detailed balance with unit sticking on r2SCAN+rVV10//rev-vdW-DF2 predicts that CH<sub>2</sub>CNH on the silicon-terminated IrSi(011) surface, Miller index referred to axes b < a < c (remark: the same calculation in rev-vdW-DF2 missed its lab check on binding energies) has a common logarithm of the desorption rate coefficient k<sub>des</sub> in s⁻¹ at 200 °C of -11.6, a common logarithm of the desorption rate coefficient k<sub>des</sub> in s⁻¹ at 300 °C of -6.3 and a common logarithm of the desorption rate coefficient k<sub>des</sub> in s⁻¹ at 400 °C of -2.6.
detailed balance with unit sticking on r2SCAN+rVV10//rev-vdW-DF2 gives adsorbed HCN on Al-terminated Al<sub>3</sub>Ta(110) (remark: the same calculation in rev-vdW-DF2 missed its lab check on binding energies) a common logarithm of the desorption rate coefficient k<sub>des</sub> in s⁻¹ at 200 °C of 2.8, a common logarithm of the desorption rate coefficient k<sub>des</sub> in s⁻¹ at 300 °C of 5.3 and a common logarithm of the desorption rate coefficient k<sub>des</sub> in s⁻¹ at 400 °C of 7.0.
detailed balance with unit sticking on rev-vdW-DF2 predicts that N2 adsorbed on N-terminated ε-TaN(10-11) (remark: this method missed its lab check on binding energies) has a common logarithm of the desorption rate coefficient k<sub>des</sub> in s⁻¹ at 200 °C of -2.1, a common logarithm of the desorption rate coefficient k<sub>des</sub> in s⁻¹ at 300 °C of 1.2 and a common logarithm of the desorption rate coefficient k<sub>des</sub> in s⁻¹ at 400 °C of 3.4.
detailed balance with unit sticking on r2SCAN+rVV10//rev-vdW-DF2 gives HCHO adsorbed on Ru(0001) (remark: the same calculation in rev-vdW-DF2 missed its lab check on binding energies) a common logarithm of the desorption rate coefficient k<sub>des</sub> in s⁻¹ at 200 °C of 0.8, a common logarithm of the desorption rate coefficient k<sub>des</sub> in s⁻¹ at 300 °C of 3.6 and a common logarithm of the desorption rate coefficient k<sub>des</sub> in s⁻¹ at 400 °C of 5.6.
detailed balance with unit sticking on RPBE//rev-vdW-DF2 predicts that Ir(C2H4)2Cp adsorbed on Ir(211) (remark: the same calculation in rev-vdW-DF2 missed its lab check on binding energies; some starts fell apart, so it may be short-lived) has a common logarithm of the desorption rate coefficient k<sub>des</sub> in s⁻¹ at 200 °C of 10.0, a common logarithm of the desorption rate coefficient k<sub>des</sub> in s⁻¹ at 300 °C of 11.8 and a common logarithm of the desorption rate coefficient k<sub>des</sub> in s⁻¹ at 400 °C of 13.0.
detailed balance with unit sticking on rev-vdW-DF2 gives NiCp2 adsorbed on Ni-terminated δ-Ni2Si(100) (axes b < a < c) (remark: this method missed its lab check on binding energies) a common logarithm of the desorption rate coefficient k<sub>des</sub> in s⁻¹ at 200 °C of 0.0, a common logarithm of the desorption rate coefficient k<sub>des</sub> in s⁻¹ at 300 °C of 3.1 and a common logarithm of the desorption rate coefficient k<sub>des</sub> in s⁻¹ at 400 °C of 5.3.
detailed balance with unit sticking on optB88-vdW//rev-vdW-DF2 predicts that adsorbed TaBr<sub>4</sub> on Si-terminated TaSi<sub>2</sub>(10-12) (remark: the same calculation in rev-vdW-DF2 missed its lab check on binding energies) has a common logarithm of the desorption rate coefficient k<sub>des</sub> in s⁻¹ at 200 °C of -11.8, a common logarithm of the desorption rate coefficient k<sub>des</sub> in s⁻¹ at 300 °C of -6.6 and a common logarithm of the desorption rate coefficient k<sub>des</sub> in s⁻¹ at 400 °C of -2.9.
detailed balance with unit sticking on r2SCAN+rVV10//rev-vdW-DF2 predicts that I(ads) as an atomic adsorbate on Si-terminated NiSi<sub>2</sub>(111) (remark: the same calculation in rev-vdW-DF2 missed its lab check on binding energies) has a common logarithm of the desorption rate coefficient k<sub>des</sub> in s⁻¹ at 200 °C of -13.2, a common logarithm of the desorption rate coefficient k<sub>des</sub> in s⁻¹ at 300 °C of -8.5 and a common logarithm of the desorption rate coefficient k<sub>des</sub> in s⁻¹ at 400 °C of -5.2.
detailed balance with unit sticking on r2SCAN+rVV10//rev-vdW-DF2 predicts that cyclic C(CH<sub>3</sub>)CH<sub>2</sub>CH<sub>2</sub>CH<sub>2</sub>CH<sub>2</sub>CH adsorbed on the Mo(110) surface (remark: the same calculation in rev-vdW-DF2 missed its lab check on binding energies) has a common logarithm of the desorption rate coefficient k<sub>des</sub> in s⁻¹ at 200 °C of -1.0, a common logarithm of the desorption rate coefficient k<sub>des</sub> in s⁻¹ at 300 °C of 2.4 and a common logarithm of the desorption rate coefficient k<sub>des</sub> in s⁻¹ at 400 °C of 4.8.
detailed balance with unit sticking on rev-vdW-DF2 predicts that Co(acac)3 adsorbed on Co/Si-terminated CoSi(100) (acac: acetylacetonate) (remark: this method missed its lab check on binding energies) has a common logarithm of the desorption rate coefficient k<sub>des</sub> in s⁻¹ at 200 °C of -1.8, a common logarithm of the desorption rate coefficient k<sub>des</sub> in s⁻¹ at 300 °C of 2.3 and a common logarithm of the desorption rate coefficient k<sub>des</sub> in s⁻¹ at 400 °C of 5.1.
detailed balance with unit sticking on optB88-vdW//rev-vdW-DF2 predicts that CH<sub>3</sub>CH(CH<sub>3</sub>)NCH<sub>2</sub>(ads) on NiAl(110) with Al/Ni termination (remark: the same calculation in rev-vdW-DF2 missed its lab check on binding energies) has a common logarithm of the desorption rate coefficient k<sub>des</sub> in s⁻¹ at 200 °C of 5.1, a common logarithm of the desorption rate coefficient k<sub>des</sub> in s⁻¹ at 300 °C of 7.3 and a common logarithm of the desorption rate coefficient k<sub>des</sub> in s⁻¹ at 400 °C of 8.9.
detailed balance with unit sticking on r2SCAN+rVV10//rev-vdW-DF2 gives CH3NCH2 adsorbed on Si-terminated NbSi2(10-12) (remark: the same calculation in rev-vdW-DF2 missed its lab check on binding energies) a common logarithm of the desorption rate coefficient k<sub>des</sub> in s⁻¹ at 200 °C of -1.9, a common logarithm of the desorption rate coefficient k<sub>des</sub> in s⁻¹ at 300 °C of 1.6 and a common logarithm of the desorption rate coefficient k<sub>des</sub> in s⁻¹ at 400 °C of 4.0.
detailed balance with unit sticking on r2SCAN+rVV10//rev-vdW-DF2 predicts that HI adsorbed on Mo/N-terminated β-Mo2N(001) (remark: the same calculation in rev-vdW-DF2 missed its lab check on binding energies) has a common logarithm of the desorption rate coefficient k<sub>des</sub> in s⁻¹ at 200 °C of 5.9, a common logarithm of the desorption rate coefficient k<sub>des</sub> in s⁻¹ at 300 °C of 7.4 and a common logarithm of the desorption rate coefficient k<sub>des</sub> in s⁻¹ at 400 °C of 8.4.
detailed balance with unit sticking on optB88-vdW//rev-vdW-DF2 gives cyclo[CH<sub>2</sub>CH<sub>2</sub>CH<sub>2</sub>CH<sub>2</sub>CH<sub>2</sub>CH<sub>2</sub>CHCH]* on Al-terminated θ-CuAl<sub>2</sub>(001) (remark: the same calculation in rev-vdW-DF2 missed its lab check on binding energies) a common logarithm of the desorption rate coefficient k<sub>des</sub> in s⁻¹ at 200 °C of 4.7, a common logarithm of the desorption rate coefficient k<sub>des</sub> in s⁻¹ at 300 °C of 7.1 and a common logarithm of the desorption rate coefficient k<sub>des</sub> in s⁻¹ at 400 °C of 8.7.
detailed balance with unit sticking on rev-vdW-DF2 gives MoI<sub>3</sub> adsorbate on the silicon-terminated (112) face of tetragonal-phase MoSi<sub>2</sub> (remark: this method missed its lab check on binding energies) a common logarithm of the desorption rate coefficient k<sub>des</sub> in s⁻¹ at 200 °C of -39.8, a common logarithm of the desorption rate coefficient k<sub>des</sub> in s⁻¹ at 300 °C of -29.6 and a common logarithm of the desorption rate coefficient k<sub>des</sub> in s⁻¹ at 400 °C of -22.5.
detailed balance with unit sticking on RPBE//rev-vdW-DF2 predicts that surface-bound HF on silicon-terminated C54-TiSi<sub>2</sub>(111) (remark: the same calculation in rev-vdW-DF2 missed its lab check on binding energies) has a common logarithm of the desorption rate coefficient k<sub>des</sub> in s⁻¹ at 200 °C of 13.5, a common logarithm of the desorption rate coefficient k<sub>des</sub> in s⁻¹ at 300 °C of 13.5 and a common logarithm of the desorption rate coefficient k<sub>des</sub> in s⁻¹ at 400 °C of 13.4.
detailed balance with unit sticking on optB88-vdW//rev-vdW-DF2 gives AlHCl2 adsorbed on Al-terminated γ-TiAl(110) (remark: the same calculation in rev-vdW-DF2 missed its lab check on binding energies) a common logarithm of the desorption rate coefficient k<sub>des</sub> in s⁻¹ at 200 °C of -2.6, a common logarithm of the desorption rate coefficient k<sub>des</sub> in s⁻¹ at 300 °C of 0.8 and a common logarithm of the desorption rate coefficient k<sub>des</sub> in s⁻¹ at 400 °C of 3.1.
detailed balance with unit sticking on optB88-vdW//rev-vdW-DF2 predicts that adsorbed AlF<sub>2</sub>I on Al-terminated Al<sub>3</sub>Ti(110) (remark: the same calculation in rev-vdW-DF2 missed its lab check on binding energies) has a common logarithm of the desorption rate coefficient k<sub>des</sub> in s⁻¹ at 200 °C of -6.2, a common logarithm of the desorption rate coefficient k<sub>des</sub> in s⁻¹ at 300 °C of -2.1 and a common logarithm of the desorption rate coefficient k<sub>des</sub> in s⁻¹ at 400 °C of 0.8.
detailed balance with unit sticking on rev-vdW-DF2 gives fluorine adatom on the (110) surface of tungsten (remark: this method missed its lab check on binding energies) a common logarithm of the desorption rate coefficient k<sub>des</sub> in s⁻¹ at 200 °C of -39.2, a common logarithm of the desorption rate coefficient k<sub>des</sub> in s⁻¹ at 300 °C of -29.8 and a common logarithm of the desorption rate coefficient k<sub>des</sub> in s⁻¹ at 400 °C of -23.3.
detailed balance with unit sticking on RPBE//rev-vdW-DF2 gives AlFI2 adsorbed on Al/Rh-terminated RhAl(110) (remark: the same calculation in rev-vdW-DF2 missed its lab check on binding energies; a bond is so stretched that an adsorbate may be little more than its pieces; some starts fell apart, so it may be short-lived) a common logarithm of the desorption rate coefficient k<sub>des</sub> in s⁻¹ at 200 °C of -2.1, a common logarithm of the desorption rate coefficient k<sub>des</sub> in s⁻¹ at 300 °C of 1.2 and a common logarithm of the desorption rate coefficient k<sub>des</sub> in s⁻¹ at 400 °C of 3.4.
detailed balance with unit sticking on optB88-vdW//rev-vdW-DF2 predicts that HCl on CsCl-structured RuSi(110), mixed Ru/Si termination (remark: the same calculation in rev-vdW-DF2 missed its lab check on binding energies) has a common logarithm of the desorption rate coefficient k<sub>des</sub> in s⁻¹ at 200 °C of 11.9, a common logarithm of the desorption rate coefficient k<sub>des</sub> in s⁻¹ at 300 °C of 12.2 and a common logarithm of the desorption rate coefficient k<sub>des</sub> in s⁻¹ at 400 °C of 12.4.
detailed balance with unit sticking on RPBE//rev-vdW-DF2 predicts that AlH2Br adsorbed on Al/Sc-terminated Al3Sc(111) (remark: the same calculation in rev-vdW-DF2 missed its lab check on binding energies; some starts fell apart, so it may be short-lived) has a common logarithm of the desorption rate coefficient k<sub>des</sub> in s⁻¹ at 200 °C of 5.4, a common logarithm of the desorption rate coefficient k<sub>des</sub> in s⁻¹ at 300 °C of 7.3 and a common logarithm of the desorption rate coefficient k<sub>des</sub> in s⁻¹ at 400 °C of 8.6.
detailed balance with unit sticking on optB88-vdW//rev-vdW-DF2 predicts that adsorbed C<sub>2</sub>H<sub>6</sub> on Si-terminated Mo<sub>5</sub>Si<sub>3</sub>(110) (remark: the same calculation in rev-vdW-DF2 missed its lab check on binding energies) has a common logarithm of the desorption rate coefficient k<sub>des</sub> in s⁻¹ at 200 °C of 10.8, a common logarithm of the desorption rate coefficient k<sub>des</sub> in s⁻¹ at 300 °C of 11.2 and a common logarithm of the desorption rate coefficient k<sub>des</sub> in s⁻¹ at 400 °C of 11.5.
detailed balance with unit sticking on rev-vdW-DF2 gives Mo(N(CH<sub>3</sub>)<sub>2</sub>)4 adsorbed on the Si-terminated Mo<sub>3</sub>Si(110) surface (remark: this method missed its lab check on binding energies; an adsorbed state has a lower form, perhaps behind a barrier) a common logarithm of the desorption rate coefficient k<sub>des</sub> in s⁻¹ at 200 °C of 5.4, a common logarithm of the desorption rate coefficient k<sub>des</sub> in s⁻¹ at 300 °C of 7.5 and a common logarithm of the desorption rate coefficient k<sub>des</sub> in s⁻¹ at 400 °C of 8.9.